{"formula": "amorphous HfO2 with 6.7 OH per nm²", "case": "reaction aniline → aniline* (which only swaps a proton with the surface), 1.19 nm² cell", "xc": "rev-vdW-DF2//r2SCAN+rVV10", "remark": "not checked against measurements; one patch of a glass that a learned potential made; other bonds change too; the step only swaps a proton, and leaves the molecule whole", "ΔE_r for forming the adsorbed products from the non-interacting reactants [eV]": -1.15}
{"formula": "the gas-phase dissociative ionization e⁻ + RuH(PF3)3 → RuH(PF3)2⁺ + PF3 + 2 e⁻", "xc": "r2SCAN-D4//ωB97X-D3(BJ)", "remark": "not checked against measurements", "thermodynamic energy threshold E_thr at 0 K [eV]": 8.90}
{"formula": "CH₂C on Si-terminated NiSi₂(111)", "xc": "RPBE//rev-vdW-DF2", "remark": "the same calculation in rev-vdW-DF2 missed its lab check", "formation energy ΔE_f with respect to gaseous CH₄ and H₂ [eV]": 3.37}
{"formula": "an isolated pair of neutral Cr and Tl atoms", "case": "lowest electronic state found, spin-unrestricted", "xc": "scalar-relativistic r2SCAN", "total spin squared ⟨S²⟩ at an interatomic distance of 1.3 Å": 15.76, "total spin squared ⟨S²⟩ at an interatomic distance of 1.4 Å": 5.04, "total spin squared ⟨S²⟩ at an interatomic distance of 1.5 Å": 4.88, "total spin squared ⟨S²⟩ at an interatomic distance of 1.6 Å": 9.24, "total spin squared ⟨S²⟩ at an interatomic distance of 1.8 Å": 9.27, "total spin squared ⟨S²⟩ at an interatomic distance of 2 Å": 9.35}
{"formula": "aqueous conversion of [TiOF(H2O)4]⁺ (distorted octahedral, singlet) to [TiF(OH)2(H2O)2]⁺ (trigonal bipyramidal, singlet)", "case": "atom balance closed with H2O(liq)", "xc": "r2SCAN-D4/SMD//B3LYP-D4 with no outer waters", "remark": "not checked against measurements", "ΔG°(25 °C) [kJ mol⁻¹]": 9.0}
{"formula": "O-site Cl dopant in amorphous InGaZnO (In/Ga/Zn = 1/2/1)", "case": "O site, host d(O–Zn) = 1.93, 1.94, 2.01 Å and d(O–Ga) = 2.02 Å, E_F = E_CBM, μ = ½E(Cl₂) and ½E(O₂)", "xc": "HISS", "remark": "a learned potential made the glass; not checked against measurements; one site in one model", "formation energy at charge +1 [eV]": 1.26, "formation energy at charge -1 [eV]": 3.19}
{"formula": "solid Ta(C19H33N3)(NMe2)3 (C19H33N3 has SMILES C1CCC(N=C([N-]C2CCCCC2)[N-]C2CCCCC2)CC1)", "case": "crystalline molecular solid, P1̄ symmetry, primitive-cell Z = 2", "xc": "r2SCAN-D4//rev-vdW-DF2", "remark": "the same calculation in rev-vdW-DF2 missed its lab check on differences between like compounds", "E_sub (no ZPE or thermal corrections) [kJ mol⁻¹]": 143.0, "sublimation enthalpy at 298 K from the static energy with a −2RT correction [kJ mol⁻¹]": 138.1, "static sublimation energy (D4 dispersion term only) [kJ mol⁻¹]": 104.8}
{"formula": "amorphous In-Ga-Zn-O (In:Ga:Zn = 4:2:3)", "case": "O atom (bonded to 2 In and 2 Zn at 1.91 to 2.26 Å), defect-free, melt-quenched sample 5", "xc": "r2SCAN with semicore states", "remark": "such values missed their lab check; a learned potential made the glass", "¹⁷O quadrupolar coupling constant C_Q [MHz]": 1.94}
{"formula": "HfCl4 adsorbed on bare Al(111)", "case": "coverage 0.91 per nm², intact", "xc": "r2SCAN+rVV10", "remark": "some Bader basins are ill defined", "Bader charge on the adsorbate (net, positive for electron loss) [e]": -0.89}
{"formula": "*SiF₂N(CH₃)₂ → *N(CH₃)₂ + *SiF₂ on the Si-terminated (111) facet of C54-TiSi₂", "xc": "optB88-vdW//rev-vdW-DF2", "remark": "the same calculation in rev-vdW-DF2 missed its lab check", "forward activation barrier from the adsorbed reactant [eV]": 0.83}
{"formula": "OCHNCHO* → CHNCHO* + O* on Cu(111)", "xc": "RPBE//rev-vdW-DF2", "remark": "not checked against measurements", "reaction energy at infinite separation of the adsorbed species [eV]": 2.20}
{"formula": "m-Hf₀.₅Zr₀.₅O₂(100) surface (P21/c phase)", "case": "bare, lowest termination found", "xc": "r2SCAN+rVV10", "remark": "not checked against measurements", "surface energy [J/m²]": 2.06}
{"formula": "Pb-doped monoclinic HfO₂ (P21/c) with Pb on 3.12% of cation sites and charge-compensating vacancies on 1.56% of O sites", "case": "relaxed lattice parameters and positions (zero stress), one Hf₃₁PbO₆₃ SQS, no configurational averaging", "xc": "r2SCAN+rVV10", "remark": "not checked against measurements", "shortest lattice parameter of the pseudocubic cell [angstrom]": 5.081, "intermediate axis length of the pseudocubic unit cell [angstrom]": 5.204, "longest pseudocubic lattice constant [angstrom]": 5.256}
{"formula": "In₂O₃ (amorphous)", "case": "O atom (bonded to 3 In; 3.03 Å from the defect) at interstitial H (charge +1; as a hydroxyl; nearest metals In at 2.6 Å, In at 2.6 Å, In at 2.9 Å, In at 3.0 Å and In at 3.2 Å)", "xc": "LAK on r2SCAN geometries", "remark": "such values missed their lab check; a learned potential made the glass", "¹⁷O quadrupolar coupling constant C_Q [MHz]": 3.23}
{"formula": "amorphous Ga-Zn-O with Ga:Zn = 1:2", "case": "Zn atom (neighbours O at 1.85, 1.86 and 1.98 Å; nearest metal Zn at 2.89 Å; 4.55 Å from the defect) at an O vacancy (charge +1; the missing O was bonded to 1 Ga and 2 Zn; nearest metals Zn at 1.7 Å, Ga at 1.9 Å, Zn at 2.5 Å, Zn at 3.4 Å and Zn at 3.4 Å)", "xc": "HSE06 on r2SCAN geometries", "remark": "not checked against measurements; a learned potential made the glass; the isotropic part lacks core polarization; this form is never the stable one in HSE06", "isotropic ⁶⁷Zn hyperfine coupling constant [MHz]": 10.3, "smallest-magnitude principal value of the ⁶⁷Zn hyperfine tensor [MHz]": 9.8, "⁶⁷Zn hyperfine principal value (intermediate in magnitude) [MHz]": 10.0, "largest-magnitude principal value of the ⁶⁷Zn hyperfine tensor [MHz]": 11.2}
{"formula": "gas-phase reaction MoO2(OH)2 → MoO2(OH) + OH", "xc": "a collision-limit estimate on CCSD(T)//PBE0-D3(BJ)", "remark": "not checked against measurements", "upper bound on log10(k∞/s⁻¹) at 200 °C": -30.4, "upper bound on log10(k∞/s⁻¹) at 300 °C": -21.9, "upper bound on log10(k∞/s⁻¹) at 400 °C": -15.9}